Calculated properties

Within r2SCAN with semicore states, an O atom (bonded to 2 Ga and 1 Zn at 1.83 to 1.95 Å) in amorphous Ga-Zn-O with Ga:Zn = 1:5 (pristine structure from quench run 3) (remark: such values missed their lab check; a learned potential made the glass) is found to have a C_Q (e²qQ/h) of ¹⁷O of 4.27 MHz.
Within r2SCAN on r2SCAN+rVV10 geometries, a C atom (in C3H9Si; bonded to 3 H and Si; one of 3 alike) of reacted SiHMe3 (split into C3H9Si (on Pt) and H (on Pt)) on clean (111) surface of platinum (coverage 0.94 × 10¹⁴ cm⁻²) (remark: other products may be lower) is found to have a ground-state Bader charge of C of -0.71 e, a Bader charge on core-ionised C, counting the hole's positive charge of -1.41 e and a core-hole-induced increase in the adsorbate's Bader electron count (overestimates CT) of 0.38.
The reaction Si-O + H2 → Si-H + H-O of one molecule with one Si-O bond in La2Si2O7 (amorphous) (for a representative 1.61 Å bond between the Si under attack (bound to 4 O) and the leaving-group O (bound to 1 Si and 2 La, at 100° and 143° to the bond)) was studied in r2SCAN+rVV10 (remark: this method missed its lab check on reaction energies; a learned potential made the glass; other bonds change too; the search is unsure in glasses with a metal; the attacked bond doesn't fully break), where its energy change on reaction, starting from the free gas and the gas-free glass (negative when favoured) equals 1.09 eV.
Within ωB97M-V/C-PCM//B3LYP-D4, the aqueous cleavage of the Si-Si bond of Si(OH)-Si at a corner of a ten-atom cage cut from silicon and capped with H, as on a (111) face (a cluster model of silicon) by F⁻ with NH4⁺ (with 3 extra water molecules treated explicitly, 1 mol L⁻¹ preassembled etchant, via an associative pathway) (remark: this method missed its lab check) is found to have an effective activation Gibbs energy at 25 °C (maximum rise above the lowest preceding minimum, reactants included) of 67.0 kJ mol⁻¹ and a log10(k_Eyring/s⁻¹) per bond at 25 °C with 1 mol/L pre-associated etchant of 1.1.
The reaction O-AlMe(OiPr)* + N2O → O-Al(OMe)(OiPr)* + N2 (oxidant's insertion; following O-H* + AlMe2(OiPr) → O-AlMe(OiPr)* + CH4; the grafted Al is bonded to one O and one OH of the surface) on α-cristobalite SiO2(101) with 4.9 single silanols per nm² (1.63 nm² cell) was studied in transition-state theory on r2SCAN+rVV10 (remark: not checked against measurements), where its log10 of the rate constant (s⁻¹) for reaction from the adsorbed state at 300 °C equals -2.7 and its log10 of the rate constant (s⁻¹) for reaction from the adsorbed state at 400 °C equals -0.5.
Within r²SCAN, Au(i) in rutile germanium oxide is found to have a QTAIM charge of the Au atom with the defect in the +5 charge state of 1.67 e, a QTAIM charge of the Au atom with the defect in the +4 charge state of 1.42 e, a QTAIM charge of the Au atom with the defect in the +3 charge state of 1.26 e, a QTAIM charge of the Au atom with the defect in the +2 charge state of 0.86 e and a QTAIM charge of the Au atom with the defect in the +1 charge state of 0.45 e.
An O atom (in C5HF6O2; bonded to C; accepting an H bond from O) of reacted hexafluoroacetylacetone (enol) (split into C5HF6O2 (on Hf) and H (on O)) on aminated monoclinic HfO2(001), with 3.8 bridging NH2 and 3.8 bridging OH per nm² (coverage 0.95 per nm²) was studied in PBEsol ΔSCF on r2SCAN+rVV10 geometries (remark: not checked against measurements; the surface is metastable, as it has a lower form; other products may be lower), where its shift in O 1s binding energy from O bonded to C in gaseous Hhfac equals -2.63 eV.
Within PBE0-D3(BJ)/SMD//B3LYP-D4, oxidation in aqueous solution of the Si-Si bond in Si(OH)F-Si on an edge of a ten-silicon-atom cage capped with H, mimicking a (100) face, by H2O2 together with NH3 (stepwise oxidation mechanism, with 3 additional explicit waters, etchant as a preformed complex at 1 M) (remark: this method missed its lab check) is found to have a G(reactant complex) − G(separated reactants) at 25 °C of -0.8 kJ mol⁻¹, a G_rel of the Si–O bond-forming, H-transfer transition state TS1 (25 °C, zero at separated reactants) of 45.4 kJ mol⁻¹, a free energy of the adduct intermediate relative to the isolated reactants at 25 °C of 7.6 kJ mol⁻¹, a ΔG‡ of TS2 for Si–O formation with Si–Si cleavage, O–O cleavage and H transfer at 25 °C, measured from the separated reactants of 12.7 kJ mol⁻¹ and a ΔG of the product complex vs. separated reactants (25 °C) of -498.8 kJ mol⁻¹.
Within r²SCAN, interstitial vanadium diffusion in Ta4N3 in I4/mmm (vacancy-ordered rock-salt structure) is found to have a net Bader charge of the V atom in the transition state of 0.70 e, a V magnetic moment at the saddle point of 0 Bohr magnetons, a relaxation volume at the saddle point of 21.1 Å³, a shortest V–N separation in the transition-state geometry of 1.85 Å and a shortest V–Ta separation in the transition-state geometry of 2.16 Å.
A Hf atom (bonded to 5 O at 1.98 to 2.29 Å; 2.1 Å from the defect's centre; 1.2 Å into the amorphous HfO2 from the SiO2/HfO2 interface nearest the channel's upper face) at an O vacancy (charge 0; 2.7 Å into the amorphous HfO2 from the SiO2/HfO2 interface nearest the channel's upper face) in a stack of Si(001)/SiO2/HfO2 stack was studied in HSE06 ΔSCF (remark: atoms' shifts narrowly missed their lab check; one small model of the interface; without the defect, a final state kept from drawing electrons into an empty level; a final state kept from drawing electrons into an empty level; the frozen core made Hf's shifts 21% too large in test molecules), where its Hf 4f CLS vs. the same atom with the defect absent equals -0.70 eV.
An ordered monolayer of the carboxylic acid C11H5F17O2 (R-COOH → RCOO* + ½ H2, R = 1H,1H,2H,2H-perfluorodecyl) on (0001) face of bare titanium (surface density 2.25 molecules per nm², 1 in each cell) was studied in r2SCAN+rVV10 on rev-vdW-DF2 geometries (remark: this kind of calculation missed its lab check; r2SCAN+rVV10's magnetism here may be an artefact; such changes were mostly too negative; a carboxylate has bent over, and binds through its carbon too; without spin, though the layer may be magnetic), where its work function change upon coating equals -1.15 eV.
a shorted capacitor of polar (Pca21) Hf0.5Zr0.5O2 (001) between Mo(110) electrodes (8 cation planes thick, ordered alloy, bcc Mo strained to fit the film, abrupt single-domain model, polarization counted from cubic fluorite) was studied in TASK on r2SCAN+rVV10 geometries (remark: the same calculation in r2SCAN+rVV10 missed its lab check; includes any change in the interface's bonding), where its electron barrier change ΔΦ_n upon polarization switching (away from the electrode minus toward it) equals 0.08 eV.
Within PBEsol, the band of the Ru-C stretch of CH bonded to two C and Ru (mixed with the skeletal bend at CH bonded to two C and Ru; one mode per cell) at the reacting site after the step C5H5* → C5H4* + H* (earlier: Cp is adsorbed alone) on clean (0001) surface of ruthenium (in-plane cell area of 1.0 nm²) (remark: the product may have lower forms) is found to have an average length of the stretching bonds of 2.080 Å.
The Sc(Si)-As(Si) complex in 4H-carborundum in P6_3mc (lowest-energy structure taken separately for each charge) was studied in r²SCAN (remark: not checked against measurements), where its ΔV_rel (q = +1, E_F = E_V) equals 11.3 Å³, its relaxation volume of the defect with charge +1, electron chemical potential at the CBM equals 11.6 Å³, its strain derivative of the defect formation energy, dE_f/dε, for biaxial tension in the (001) plane, q = +1, E_F at the VBM equals -372 meV/%, its minimum ∂E_form/∂ε over orientations, uniaxial tension along [100] with lateral relaxation, charge state +1, Fermi level at E_v equals -155 meV/% and its maximum strain derivative of the defect formation energy over orientations, uniaxial tension along [100], charge state +1, Fermi level at the VBM equals -146 meV/%.
Within PBE0-D3(BJ)/SMD//B3LYP-D4, the aqueous oxidation of the Si-Ge bond of SiH(OH)2-GeH3 (a cluster model of SiGe) by ClO⁻ (3 further explicit waters, etchant at 1 mol/L, an alternative to the lowest path found, one-step oxidation) (remark: this method missed its lab check; only the oxidant's O transfer was searched, and its Cl transfer may be much faster; ωB97M-V's barriers for Ge and SiGe are far above those from measured etch rates) is found to have an effective activation Gibbs energy at 25 °C (maximum rise above the lowest preceding minimum, reactants included) of 40.5 kJ mol⁻¹.
the aqueous oxidation of the Si-Si bond of SiF-Si across the dimer of a nine-atom cage cut from Si(100) and capped with H (a cluster model of silicon) by HO2⁻ (explicit solvation by 3 extra waters, 1 molar etchant, oxidation in more than one elementary step) was studied in r2SCAN-D4/SMD//B3LYP-D4 (remark: this method missed its lab check; no saddle was found, so a constrained structure stands in for it), where its G(TS1) − G(separated reactants) for Si–O formation at 25 °C equals 26.3 kJ mol⁻¹.